Calculated properties

reaction Hf(NH2)CpCl* → Hf(NH2)(Cp)* + Cl* on Hf/N-terminated HfN(100)
functional: rev-vdW-DF2
d_TS(Hf-Cl), breaking bond: 3.34 Å
imaginary frequency of the transition state (magnitude, rigid slab): 61 1/cm
Bader charge on the adsorbate in the transition state (net): -0.66 e
zero-point energy correction to the forward activation energy: -0.02 eV